Calculated properties

aqueous cleavage of the Si-Si bond of SiF3-SiH2PH2 (a cluster model of phosphorus-doped silicon) by F⁻, associative attack at 1 molar etchant, with 3 more water molecules included explicitly; PBE0-D3(BJ)/SMD//B3LYP-D4 (remark: this method missed its lab check); free-energy difference at 25 °C (first intermediate, an adduct, minus separated reactants): -15.1 kJ mol⁻¹; Gibbs energy at 25 °C of the second transition state, where the silicon–oxygen bond forms, referenced to infinitely separated reactants: 3.8 kJ mol⁻¹; ΔG(separated reactants → adduct Int2) at 25 °C: 1.0 kJ mol⁻¹; Gibbs energy of the third transition state relative to the separated reactants (Si-Si breaks and 2 H transfers, 25 °C): 52.2 kJ/mol; G(product complex) − G(separated reactants) at 25 °C: -112.3 kJ mol⁻¹